{"formula": "Mo/o-Hf0.5Zr0.5O2/Mo stack in short circuit ((001)-oriented Pca2_1 film, (110)-oriented metal)", "case": "8 cation planes, ordered cation sublattice, film's in-plane lattice imposed on bcc Mo, abrupt monodomain model, top interface with Sc on all outermost cation sites and a deficit of 1/2 O per such site, P (from cubic fluorite) pointing away from the bottom interface", "xc": "PBEsol on r2SCAN+rVV10 geometries", "remark": "not checked against measurements; the film became distorted at an interface", "electric field in the film perpendicular to the interfaces (positive in the polarisation direction) [MV/cm]": -3.5}